1. rhombohedral Ir1 O12 Y6 [R3̄, no. 148]: r²SCAN electron mass (in the ab plane) 26 m_e, electron mass (along c) 39 m_e
2. tetragonal Pd5 Se1 Zn1 [P4/mmm, no. 123]: r²SCAN absorption of a small sphere in water (400 to 700 nm) 16 μm²/μm³, absorption of a small sphere in water (700 to 1350 nm) 2.8 μm²/μm³